First-principles data

r²SCAN run on In₇ZnAg₄ (P3̄m1) finished: states at the Fermi level per eV per atom of its element (Ag 4d) = 0.052, states at the Fermi level per eV per atom of its element (Zn 3d) = 0.008, states at the Fermi level per eV per atom of its element (In 5s) = 0.11, states at the Fermi level per eV per atom of its element (In 5p) = 0.37
r²SCAN run on NaGa3O2F6 (P-3m1) finished: nearest neighbours (Ga–O) = 1.89 Å, nearest neighbours (Ga–F) = 1.98 Å, nearest neighbours (Na–F) = 2.28 Å
r²SCAN run on MgZr4Au5 (P4/mmm) finished: electrons per atom (filled shells, Zr 4d) = 3.1, band centre from the Fermi level (filled shells, Zr 4d) = -2.21 eV, electrons per atom (filled shells, Au 5d) = 9.6, band centre from the Fermi level (filled shells, Au 5d) = -5.15 eV
r²SCAN run on Nb₄TaSi₃ (I4/mcm) finished: volume = 16.0 Å³/atom